{"compound": "amorphous HfO2 with 6.7 F per nm²", "system": "reaction MoO2Cl2 → MoO2Cl* + Cl* at a full inhibitor layer of butanethiol (bound by BuSH + F* → C4H9S* + HF; 4.2 per nm²), 1.19 nm² cell", "method": "rev-vdW-DF2//r2SCAN+rVV10", "remark": "not checked against measurements; from a constrained structure, not a true saddle; one patch of a glass that a learned potential made; the slab has a lower form", "transition-state energy (relative to the separated reactants) [eV]": 0.49, "activation barrier (from the adsorbed state) [eV]": 1.34, "shift of the transition-state energy by the inhibitor (inhibited less uninhibited surface, each at its best site) [eV]": 1.03}
{"compound": "bare Cu(111)", "system": "reaction Ru(EtCp)2 → Ru(EtCp)* + EtCp* (Ru(EtCp)2 = bis(ethylcyclopentadienyl)ruthenium) at a full inhibitor layer of 1,2,4-triazole (bound by triazole → C2H2N3* + ½ H2; 5.4 per nm²), less one molecule per cell,, 1.48 nm² cell", "method": "rev-vdW-DF2//r2SCAN+rVV10", "remark": "not checked against measurements; a lower path may exist; from a constrained structure, not a true saddle; the inhibitors move aside, over an unknown barrier", "transition-state energy (relative to the separated reactants) [eV]": 1.93, "activation barrier (from the adsorbed state) [eV]": 2.60}
{"compound": "bare W(110) surface", "system": "reaction [C7H5O2]* + HfCl4 → Cl* + [C7H5O2]HfCl3* at a full inhibitor layer of benzoic acid (bound by PhCOOH → C7H5O2* + ½ H2; 2.0 per nm²), 1.48 nm² surface unit cell", "method": "rev-vdW-DF2//r2SCAN+rVV10", "remark": "not checked against measurements; a higher saddle may lie on the way; from a constrained structure, not a true saddle; the constraint may raise the top", "transition-state energy (relative to the separated reactants) [eV]": -0.17, "activation barrier (from the adsorbed state) [eV]": 0.51}
{"compound": "bare Mo(110) surface", "system": "reaction MoCl5 → MoCl4* + Cl* at a full inhibitor layer of octylphosphonic acid (bound by OctPO3H2 → PC8H18O3* + ½ H2; 5.9 per nm²), lateral cell area 1.54 nm², under 10 Pa of gas", "method": "transition-state theory on rev-vdW-DF2//r2SCAN+rVV10", "remark": "not checked against measurements; from a constrained structure, not a true saddle; the adsorbed precursor is ionized, so this holds only at about one per cell; with estimated vibrations", "log10 of the rate constant of the reaction from the adsorbed state in s⁻¹ (400 °C)": -51.0}
{"compound": "non-crystalline SiO2 with 4.1 surface OH groups per square nanometer", "system": "Co(CO)3(NO) adsorbed on a full inhibitor layer of (dimethylamino)trimethylsilane (bound by SiMe3(NMe2) + H* → SiC3H9* + C2H7N; 2.8 per nm²), less one molecule per cell,, 1.45 nm² surface unit cell", "method": "transition-state theory on r2SCAN+rVV10", "remark": "not checked against measurements; one patch of a glass that a learned potential made; the slab has a lower form; with estimated vibrations", "Arrhenius activation energy of molecular desorption (250 °C) [eV]": 0.50, "log10 of the prefactor of molecular desorption in s⁻¹ (250 °C)": 16.8, "log10 of the rate constant of molecular desorption in s⁻¹ (150 °C)": 10.8, "log10 of the rate constant of molecular desorption in s⁻¹ (250 °C)": 12.0, "log10 of the rate constant of molecular desorption in s⁻¹ (350 °C)": 12.7}
{"compound": "amorphous WO3 with 4.1 OH per nm² (a model of tungsten's native oxide)", "system": "reaction O-[C5H13O2Si]* + HfCl4 → O-HfCl3* + [C5H13O2Si]Cl at a full inhibitor layer of trimethoxy(propyl)silane (bound by Si(nPr)(OMe)3 + H* → SiC5H13O2* + CH4O; 2.0 per nm²), 1.46 nm² cell, gas at 10 Pa", "method": "transition-state theory on rev-vdW-DF2//r2SCAN+rVV10", "remark": "not checked against measurements; from a constrained structure, not a true saddle; one patch of a glass that a learned potential made; with estimated vibrations", "log10 of the rate constant of the reaction from the adsorbed state in s⁻¹ (250 °C)": -10.4}
{"compound": "pristine (100) surface of TiN", "system": "reaction MoO2Cl2 → MoO2Cl* + Cl* at a full inhibitor layer of butanoic acid (bound by nPrCOOH → C4H7O2* + ½ H2; 5.6 per nm²), lateral cell area 1.78 nm², under 10 Pa of gas", "method": "transition-state theory on r2SCAN+rVV10", "remark": "not checked against measurements; from a constrained structure, not a true saddle; its electronic state is in doubt; with estimated vibrations", "log10 of the reaction probability per collision (400 °C)": -24.5}
{"compound": "H/Si(110) (1 H on each first-layer Si)", "system": "reaction Si-H* + MoO2Cl2 → Si-Cl* + MoHO2Cl, lateral cell area 1.25 nm², under 10 Pa of gas", "method": "transition-state theory on rev-vdW-DF2//r2SCAN+rVV10", "remark": "this method missed its lab check on sticking probabilities", "Arrhenius activation energy of the reaction from the adsorbed state (250 °C) [eV]": 1.23, "log10 of the rate constant of the reaction from the adsorbed state in s⁻¹ (250 °C)": 0.0, "log10 of the reverse rate constant in s⁻¹ (250 °C)": 4.5, "log10 of the reaction probability per collision (250 °C)": -14.2}
{"compound": "bare cubic TaN(100), distorted", "system": "MoCl5 adsorbed on a full inhibitor layer of bis(dimethylamino)dimethylsilane (bound by SiMe2(NMe2)2 → SiC4H12N* + C2H6N*; 1.3 per nm²), less one molecule per cell,, 1.54 nm² surface unit cell", "method": "rev-vdW-DF2//r2SCAN+rVV10", "remark": "not checked against measurements; its electronic state is in doubt; the ideal slab's distortion is peculiar to this cell", "molecular adsorption energy (negative if bound) [eV]": -7.55}
{"compound": "bare Ru(0001) surface", "system": "reaction Ru(tmm)(CO)3 → Ru(tmm)(CO)3* (between the inhibitors; Ru(tmm)(CO)3 = tricarbonyl(trimethylenemethane)ruthenium) at a full inhibitor layer of (dimethylamino)dimethyl(octyl)silane (bound by SiMe2(nOct)(NMe2) → SiC12H28N* + ½ H2; 1.9 per nm²), lateral cell area 1.57 nm², under 10 Pa of gas", "method": "transition-state theory on rev-vdW-DF2//r2SCAN+rVV10", "remark": "not checked against measurements; from a constrained structure, not a true saddle; the top may be a constrained point on the way into the layer; with estimated vibrations", "Arrhenius activation energy of the reaction from the adsorbed state (250 °C) [eV]": 0.61, "log10 of the rate constant of the reaction from the adsorbed state in s⁻¹ (250 °C)": 6.2, "log10 of the reverse rate constant in s⁻¹ (250 °C)": -8.5, "log10 of the reaction probability per collision (250 °C)": -4.5}
{"compound": "bare Pt(111) surface", "system": "reaction Ru(tmm)(CO)3 → C7H5O3Ru* + H* (by C-H scission; Ru(tmm)(CO)3 = tricarbonyl(trimethylenemethane)ruthenium) at a full inhibitor layer of pyridine (bound by pyridine → C5H4N* + ½ H2; 4.2 per nm²), less one molecule per cell,, lateral cell area 1.67 nm², under 10 Pa of gas", "method": "transition-state theory on r2SCAN+rVV10", "remark": "not checked against measurements; from a constrained structure, not a true saddle; the inhibitors move aside, over an unknown barrier; the rate leaves out the wait in a deeper state, so may be far too fast; the top may be a constrained point on the way into the layer; with estimated vibrations", "log10 of the net rate per site in s⁻¹, ignoring competing reactions (150 °C)": -2.4, "log10 of the net rate per site in s⁻¹, ignoring competing reactions (250 °C)": -2.3, "log10 of the net rate per site in s⁻¹, ignoring competing reactions (350 °C)": -2.1}
{"compound": "amorphous MoO3 surface bearing 4.1 OH groups per square nanometer, a model of the native oxide on Mo metal", "system": "reaction [C4H9S]* + Ru(tmm)(CO)3 → [C4H9S]Ru(tmm)(CO)2* + CO (Ru(tmm)(CO)3 = tricarbonyl(trimethylenemethane)ruthenium) at a full inhibitor layer of butanethiol (bound by BuSH + OH* → C4H9S* + H2O; 4.1 per nm²), lateral cell area 1.46 nm², under 10 Pa of gas", "method": "transition-state theory on optB88-vdW//r2SCAN+rVV10", "remark": "not checked against measurements; from a constrained structure, not a true saddle; one patch of a glass that a learned potential made; with estimated vibrations", "log10 of the net rate per site in s⁻¹, ignoring competing reactions (150 °C)": -16.5, "log10 of the net rate per site in s⁻¹, ignoring competing reactions (250 °C)": -13.3, "log10 of the net rate per site in s⁻¹, ignoring competing reactions (350 °C)": -11.0}